[DFT-HSE06] Ge on In's site with added H near the interface of amorphous Al2O3 on bixbyite In2O3(001), 3.7 Å into the bixbyite In2O3 from interface 1 (remark: one site in one model; not checked against measurements): passivation reaction energy with respect to H2 molecules, with the Fermi level at midgap of bixbyite In2O3 (negative = exothermic) = -1.18 eV